Relaxed structures from a DFT study of these cases:
- cleavage on the (110) plane of BP (F-43m)
- the (110) surface of BP (F-43m); cut between atomic planes 1.60 Å apart, with B and P outermost on both sides

They can include metastable forms, forms that only their symmetry keeps from distorting, and reference structures, such as a clean host or a free molecule. Many lattices were held, and may come from another functional. Learned potentials proposed many of the starting structures, and made any amorphous part.

A slab (12 B and 12 P atoms), relaxed in r2SCAN with the first 8 atoms held:
24
Lattice="3.2064 0 0 0 4.5346 0 0 0 30.1" pbc="T T F"
B 0.001 0 12.663
P 1.604 1.134 12.663
B 1.604 2.267 14.266
P 0.001 3.401 14.266
B 0.001 0 15.87
P 1.604 1.134 15.87
B 1.604 2.267 17.473
P 0.001 3.401 17.473
P 1.604 1.195 6.116
B 0.001 0.256 6.593
B 1.604 2.274 7.843
P 0.001 3.378 7.85
P 1.604 1.138 9.449
B 0.001 0.008 9.466
B 1.604 2.267 11.059
P 0.001 3.399 11.061
B 0.001 0 19.077
P 1.604 1.132 19.075
B 1.604 2.275 20.67
P 0.001 3.405 20.687
B 0.001 0.006 22.294
P 1.604 1.111 22.286
B 1.604 2.523 23.543
P 0.001 3.463 24.02
